{"formula": "HfZrO₄", "sg": "#7", "case": "Ga-on-Hf substitution next to an Al-on-Zr substitution (Ga_Hf–Al_Zr), polar orthorhombic phase, Hf and Zr in alternate (001) planes, charge -1, spin 1/2, about C1 symmetry, nucleus: Zr with 7 O at 2.01 to 2.42 Å, 2.42 Å from the atom with the most spin", "xc": "PBEsol on HSE06 geometries", "remark": "this charge is never the stable one; the isotropic part lacks core polarization", "anisotropic component (A∥ − A_iso)/2 of the ⁹¹Zr hyperfine tensor [MHz]": 0.19}
{"formula": "monoclinic ZrO2", "sg": "P21/c", "case": "Ta on Zr's site, charge 0, spin 1/2, about C1 symmetry, nucleus: Zr with 7 O at 2.05 to 2.28 Å, 3.44 Å from the atom with the most spin", "xc": "r2SCAN on HSE06 geometries", "remark": "hardly checked against measurements for such a metal; the isotropic part lacks core polarization; in a test radical the isotropic part was over 25% off the all-electron value", "anisotropic component (A∥ − A_iso)/2 of the ⁹¹Zr hyperfine tensor [MHz]": 0.64}
{"formula": "corundum (Al₂O₃)", "case": "Zr-on-Al substitution next to an Y-on-Al substitution (Zr_Al–Y_Al), charge -1, spin 1, about C1 symmetry, nucleus: Zr with 6 O at 2.09 to 2.22 Å, part of the defect and with the most spin", "xc": "r2SCAN on HSE06 geometries", "remark": "hardly checked against measurements for such a metal; the orbital term is left out, and may be large; the isotropic part lacks core polarization; in a test radical the isotropic part was over 25% off the all-electron value", "anisotropic component (A∥ − A_iso)/2 of the ⁹¹Zr hyperfine tensor [MHz]": -10.6}